Computed values

Compound  Space group  Theory  Result
MgZn3Cr8O16  Cm  PBE+U  maximum site-projected spin moment 2.930 Bohr magnetons
SnSiO3  R-3  DFT-PBEsol  orientationally averaged effective hole mass (harmonic average) 0.454 m0